Calculated properties

A hydrogen–lanthanum defect pair (H_i–La_Hf) in m-hafnium oxide (charge +1, spin 1/2, about C1 symmetry, nucleus: Hf with 7 O at 2.02 to 2.28 Å, 3.91 Å from the atom with the most spin) was studied in HSE (remark: the isotropic part lacks core polarization), where its principal component of A(¹⁷⁷Hf) with the smallest absolute value equals 1.18 MHz, its hafnium-177 hyperfine interaction tensor eigenvalue with the middle absolute value equals 1.29 MHz and its ¹⁷⁷Hf A-tensor eigenvalue of largest magnitude equals 11.1 MHz.